Computed values

r2SCAN run on La2Cr2Si2N (C2/m, No. 12) finished: resistivity times mean free path along worst axis = 255 ×10⁻¹⁶ Ω m²
r2SCAN run on Ba2PtRhN2 (Pmmm) finished: resistivity times mean free path along worst axis = 115 ×10⁻¹⁶ Ω m²
r2SCAN run on SrCo2P4 (I4/mmm, No. 139) finished: resistivity times mean free path along worst axis = 16.7 ×10⁻¹⁶ Ω m², spin polarisation of current = 9 %
r2SCAN run on Zr2Pd9Ge (P4/mmm, No. 123) finished: resistivity times mean free path along worst axis = 124 ×10⁻¹⁶ Ω m²
r2SCAN run on Hf2NbB2 (P4/mbm, No. 127) finished: resistivity times mean free path along worst axis = 11.8 ×10⁻¹⁶ Ω m²
r2SCAN run on MgMn2RuC (P4/mmm) finished: resistivity times mean free path along worst axis = 21.2 ×10⁻¹⁶ Ω m²
r2SCAN run on TiPd14Sn (P4/mmm, No. 123) finished: resistivity times mean free path along worst axis = 13.6 ×10⁻¹⁶ Ω m²
r2SCAN run on BaMg2Ge2 (I4/mmm) finished: resistivity times mean free path along worst axis = 65.1 ×10⁻¹⁶ Ω m²
r2SCAN+rVV10 run on Ba8PtO2 (C2/m, No. 12) finished: resistivity times mean free path along worst axis = 87.8 ×10⁻¹⁶ Ω m², spin polarisation of current = -27 %
r2SCAN run on Ca2PdH6 (I4/mmm) finished: resistivity times mean free path along worst axis = 804 ×10⁻¹⁶ Ω m²
r2SCAN run on Ca2Rh2Al (Immm) finished: resistivity times mean free path along worst axis = 23.5 ×10⁻¹⁶ Ω m²
r2SCAN+rVV10 run on TlSn5Br12 (C2/m) finished: resistivity times mean free path along worst axis = 887 ×10⁻¹⁶ Ω m², spin polarisation of current = -97 %
r2SCAN run on Sc4O (Cmce) finished: resistivity times mean free path along worst axis = 37.0 ×10⁻¹⁶ Ω m², spin polarisation of current = -27 %
r2SCAN run on SrPd2GeSi (P4/nmm, No. 129) finished: resistivity times mean free path along worst axis = 36.8 ×10⁻¹⁶ Ω m²
r2SCAN run on DyPdGa2 (Cmcm, No. 63) finished: resistivity times mean free path along worst axis = 17.0 ×10⁻¹⁶ Ω m²
r2SCAN run on Pd4Pt5Zn2 (C2/m, No. 12) finished: resistivity times mean free path along worst axis = 18.7 ×10⁻¹⁶ Ω m²